Formula, System, Method, Remark, Result
gaseous GaCl2(NSi2H6), name: dichloro(disilylamido)gallium, G0W0@ωB97X-D3(BJ)//ωB97X-D3(BJ), not checked against measurements, "vertical ionization energy from occupied level 8 (counted from the HOMO, degenerate levels as one) 13.0 eV; vertical ionization energy from occupied level 9 (counted from the HOMO, degenerate levels as one) 13.8 eV; vertical ionization energy from occupied level 10 (counted from the HOMO, degenerate levels as one) 14.1 eV; vertical ionization energy from occupied level 11 (counted from the HOMO, degenerate levels as one) 14.2 eV; vertical ionization energy from occupied level 12 (counted from the HOMO, degenerate levels as one) 15.9 eV; vertical ionization energy from occupied level 13 (counted from the HOMO, degenerate levels as one) 17.8 eV"
gaseous AlH2(nPr), name: dihydrido(propyl)aluminium, G0W0@ωB97X-D3(BJ)//ωB97X-D3(BJ), not checked against measurements, "vertical ionization energy from occupied level 8 (counted from the HOMO, degenerate levels as one) 15.3 eV; vertical ionization energy from occupied level 9 (counted from the HOMO, degenerate levels as one) 15.9 eV; vertical ionization energy from occupied level 10 (counted from the HOMO, degenerate levels as one) 19.4 eV; vertical ionization energy from occupied level 11 (counted from the HOMO, degenerate levels as one) 22.0 eV; vertical ionization energy from occupied level 12 (counted from the HOMO, degenerate levels as one) 24.9 eV"
gaseous GaMeBr2, name: dibromo(methyl)gallium, G0W0@ωB97X-D3(BJ)//ωB97X-D3(BJ), not checked against measurements, "vertical ionization energy from occupied level 8 (counted from the HOMO, degenerate levels as one) 22.9 eV; vertical ionization energy from occupied level 9 (counted from the HOMO, degenerate levels as one) 23.7 eV; vertical ionization energy from occupied level 10 (counted from the HOMO, degenerate levels as one) 24.2 eV; vertical ionization energy from occupied level 11 (counted from the HOMO, degenerate levels as one) 27.3 eV; vertical ionization energy from occupied level 12 (counted from the HOMO, degenerate levels as one) 27.3 eV"
gaseous Mg(NEt2)(OH), name: (diethylamido)(hydroxo)magnesium, G0W0@ωB97X-D3(BJ)//ωB97X-D3(BJ), not checked against measurements, "vertical ionization energy from occupied level 8 (counted from the HOMO, degenerate levels as one) 13.9 eV; vertical ionization energy from occupied level 9 (counted from the HOMO, degenerate levels as one) 14.5 eV; vertical ionization energy from occupied level 10 (counted from the HOMO, degenerate levels as one) 15.3 eV; vertical ionization energy from occupied level 11 (counted from the HOMO, degenerate levels as one) 15.8 eV; vertical ionization energy from occupied level 12 (counted from the HOMO, degenerate levels as one) 15.9 eV; vertical ionization energy from occupied level 13 (counted from the HOMO, degenerate levels as one) 15.9 eV"
gaseous In(CH2SiMe3)Cl2, name: dichloro(trimethylsilylmethyl)indium, G0W0@ωB97X-D3(BJ)//ωB97X-D3(BJ), not checked against measurements, "vertical ionization energy from occupied level 8 (counted from the HOMO, degenerate levels as one) 14.5 eV; vertical ionization energy from occupied level 9 (counted from the HOMO, degenerate levels as one) 15.0 eV; vertical ionization energy from occupied level 10 (counted from the HOMO, degenerate levels as one) 15.2 eV; vertical ionization energy from occupied level 11 (counted from the HOMO, degenerate levels as one) 16.1 eV; vertical ionization energy from occupied level 12 (counted from the HOMO, degenerate levels as one) 21.7 eV; vertical ionization energy from occupied level 13 (counted from the HOMO, degenerate levels as one) 22.5 eV"
gaseous TeH(SiMe3), name: hydrido(trimethylsilyl)tellurium, G0W0@ωB97X-D3(BJ)//ωB97X-D3(BJ), not checked against measurements, "vertical ionization energy from occupied level 8 (counted from the HOMO, degenerate levels as one) 15.7 eV; vertical ionization energy from occupied level 9 (counted from the HOMO, degenerate levels as one) 19.3 eV; vertical ionization energy from occupied level 10 (counted from the HOMO, degenerate levels as one) 22.3 eV; vertical ionization energy from occupied level 11 (counted from the HOMO, degenerate levels as one) 23.2 eV"
gaseous TeF6, name: tellurium hexafluoride, G0W0@ωB97X-D3(BJ)//ωB97X-D3(BJ), not checked against measurements, "vertical ionization energy from occupied level 8 (counted from the HOMO, degenerate levels as one) 40.3 eV"
gaseous SbHMe2, name: hydridodimethylantimony, G0W0@ωB97X-D3(BJ)//ωB97X-D3(BJ), not checked against measurements, "vertical ionization energy from occupied level 8 (counted from the HOMO, degenerate levels as one) 22.8 eV"
gaseous GaH2(NHtBu), name: (tert-butylamido)dihydridogallium, G0W0@ωB97X-D3(BJ)//ωB97X-D3(BJ), not checked against measurements, "vertical ionization energy from occupied level 8 (counted from the HOMO, degenerate levels as one) 14.9 eV; vertical ionization energy from occupied level 9 (counted from the HOMO, degenerate levels as one) 15.3 eV; vertical ionization energy from occupied level 10 (counted from the HOMO, degenerate levels as one) 15.8 eV; vertical ionization energy from occupied level 11 (counted from the HOMO, degenerate levels as one) 16.2 eV; vertical ionization energy from occupied level 12 (counted from the HOMO, degenerate levels as one) 18.4 eV; vertical ionization energy from occupied level 13 (counted from the HOMO, degenerate levels as one) 22.4 eV"
gaseous AlMe(NMe3), name: methyl(trimethylamine)aluminium, G0W0@ωB97X-D3(BJ)//ωB97X-D3(BJ), not checked against measurements, "vertical ionization energy from occupied level 8 (counted from the HOMO, degenerate levels as one) 16.8 eV; vertical ionization energy from occupied level 9 (counted from the HOMO, degenerate levels as one) 17.3 eV; vertical ionization energy from occupied level 10 (counted from the HOMO, degenerate levels as one) 20.7 eV; vertical ionization energy from occupied level 11 (counted from the HOMO, degenerate levels as one) 21.0 eV; vertical ionization energy from occupied level 12 (counted from the HOMO, degenerate levels as one) 23.8 eV; vertical ionization energy from occupied level 13 (counted from the HOMO, degenerate levels as one) 29.6 eV"
gaseous GaCl3(NH3), name: amminetrichlorogallium, G0W0@ωB97X-D3(BJ)//ωB97X-D3(BJ), not checked against measurements, "vertical ionization energy from occupied level 8 (counted from the HOMO, degenerate levels as one) 24.2 eV; vertical ionization energy from occupied level 9 (counted from the HOMO, degenerate levels as one) 24.8 eV; vertical ionization energy from occupied level 10 (counted from the HOMO, degenerate levels as one) 27.3 eV; vertical ionization energy from occupied level 11 (counted from the HOMO, degenerate levels as one) 27.3 eV; vertical ionization energy from occupied level 12 (counted from the HOMO, degenerate levels as one) 30.6 eV"
gaseous SiBr2, name: dibromosilylene, G0W0@ωB97X-D3(BJ)//ωB97X-D3(BJ), not checked against measurements, "vertical ionization energy from occupied level 8 (counted from the HOMO, degenerate levels as one) 24.1 eV; vertical ionization energy from occupied level 9 (counted from the HOMO, degenerate levels as one) 24.9 eV"
gaseous SnF(dmamp), name: (1-dimethylamino-2-methyl-2-propoxo)fluorotin, G0W0@ωB97X-D3(BJ)//ωB97X-D3(BJ), not checked against measurements, "vertical ionization energy from occupied level 8 (counted from the HOMO, degenerate levels as one) 13.0 eV; vertical ionization energy from occupied level 9 (counted from the HOMO, degenerate levels as one) 13.8 eV; vertical ionization energy from occupied level 10 (counted from the HOMO, degenerate levels as one) 14.0 eV; vertical ionization energy from occupied level 11 (counted from the HOMO, degenerate levels as one) 14.4 eV; vertical ionization energy from occupied level 12 (counted from the HOMO, degenerate levels as one) 14.8 eV; vertical ionization energy from occupied level 13 (counted from the HOMO, degenerate levels as one) 15.3 eV"
gaseous SbCl5, name: antimony pentachloride, G0W0@ωB97X-D3(BJ)//ωB97X-D3(BJ), not checked against measurements, "vertical ionization energy from occupied level 8 (counted from the HOMO, degenerate levels as one) 19.4 eV; vertical ionization energy from occupied level 9 (counted from the HOMO, degenerate levels as one) 25.0 eV; vertical ionization energy from occupied level 10 (counted from the HOMO, degenerate levels as one) 25.4 eV; vertical ionization energy from occupied level 11 (counted from the HOMO, degenerate levels as one) 26.0 eV; vertical ionization energy from occupied level 12 (counted from the HOMO, degenerate levels as one) 27.3 eV"
gaseous SnMe3(CH2tBu), name: trimethyl(neopentyl)tin, G0W0@ωB97X-D3(BJ)//ωB97X-D3(BJ), not checked against measurements, "vertical ionization energy from occupied level 8 (counted from the HOMO, degenerate levels as one) 14.2 eV; vertical ionization energy from occupied level 9 (counted from the HOMO, degenerate levels as one) 14.6 eV; vertical ionization energy from occupied level 10 (counted from the HOMO, degenerate levels as one) 15.3 eV; vertical ionization energy from occupied level 11 (counted from the HOMO, degenerate levels as one) 15.4 eV; vertical ionization energy from occupied level 12 (counted from the HOMO, degenerate levels as one) 17.8 eV; vertical ionization energy from occupied level 13 (counted from the HOMO, degenerate levels as one) 21.6 eV"
gaseous GaBr3, name: gallium tribromide, G0W0@ωB97X-D3(BJ)//ωB97X-D3(BJ), not checked against measurements, "vertical ionization energy from occupied level 8 (counted from the HOMO, degenerate levels as one) 24.8 eV; vertical ionization energy from occupied level 9 (counted from the HOMO, degenerate levels as one) 28.2 eV; vertical ionization energy from occupied level 10 (counted from the HOMO, degenerate levels as one) 28.2 eV"
gaseous GaMe2(NCO), name: (isocyanato)dimethylgallium, G0W0@ωB97X-D3(BJ)//ωB97X-D3(BJ), not checked against measurements, "vertical ionization energy from occupied level 8 (counted from the HOMO, degenerate levels as one) 17.5 eV; vertical ionization energy from occupied level 9 (counted from the HOMO, degenerate levels as one) 22.4 eV; vertical ionization energy from occupied level 10 (counted from the HOMO, degenerate levels as one) 22.6 eV; vertical ionization energy from occupied level 11 (counted from the HOMO, degenerate levels as one) 26.4 eV; vertical ionization energy from occupied level 12 (counted from the HOMO, degenerate levels as one) 28.2 eV; vertical ionization energy from occupied level 13 (counted from the HOMO, degenerate levels as one) 33.1 eV"
gaseous InMe2Ph, name: dimethyl(phenyl)indium, G0W0@ωB97X-D3(BJ)//ωB97X-D3(BJ), not checked against measurements, "vertical ionization energy from occupied level 8 (counted from the HOMO, degenerate levels as one) 13.8 eV; vertical ionization energy from occupied level 9 (counted from the HOMO, degenerate levels as one) 14.2 eV; vertical ionization energy from occupied level 10 (counted from the HOMO, degenerate levels as one) 14.6 eV; vertical ionization energy from occupied level 11 (counted from the HOMO, degenerate levels as one) 15.2 eV; vertical ionization energy from occupied level 12 (counted from the HOMO, degenerate levels as one) 16.9 eV; vertical ionization energy from occupied level 13 (counted from the HOMO, degenerate levels as one) 19.1 eV"